With GGA-PBEsol, we obtain for AgCuInNi2Sn in Amm2 an electronic DOS in a window of about ±0.4 eV centered on the Fermi energy of 0.482 states/eV per atom and a ΔE_mix vs. Amm2 Ni2CuAgIn2 and Amm2 Ni2CuAgSn2 of -19.49 meV atom⁻¹.

With r²SCAN, we obtain for a neutral Mn monovacancy (V_Mn) in MnZnZr2 in P4/mmm (periodic cell with 32 atoms) an electronic DOS in a window of about ±0.4 eV centered on the Fermi energy of 0.757 states/eV per atom.

With GFN1-xTB (tight binding), we obtain for a neutral B monovacancy (V_B) (site 3 of 4) in B4GaP5 in R3m (periodic cell with 40 atoms) an electronic DOS in a window of about ±0.4 eV centered on the Fermi energy of 0.121 states/eV per atom.

With SG4, we obtain for Sr-site Ca (Ca_Sr) in In4PdSr in P21/m (1 out of 4) (remark: doubtful) an electronic DOS in a window of about ±0.4 eV centered on the Fermi energy of 0.399 states/eV per atom.

With HSE12, we obtain for Ta-site Hf (Hf_Ta) in Al2RhTa in P4/mmm (1 out of 8) an electronic DOS in a window of about ±0.4 eV centered on the Fermi energy of 0.213 states/eV per atom.

Calculations on Cu-site Fe (Fe_Cu) (14-fold site) in Al6Cu2RuW in C2 (1 out of 6) with BEEF-vdW yield an electronic DOS in a window of about ±0.4 eV centered on the Fermi energy of 0.521 states/eV per atom.

With r²SCAN, we obtain for O-site C (C_O) (site 3 of 4) in BaNb7O9 in P4/mmm (C doping level: 5.56%) an electronic DOS in a window of about ±0.4 eV centered on the Fermi energy of 0.225 states/eV per atom.

Calculations on Ti-site W (W_Ti) in IrSiTi in Pnma (1 out of 8) with GGA-PBEsol yield an electronic DOS in a window of about ±0.4 eV centered on the Fermi energy of 0.584 states/eV per atom.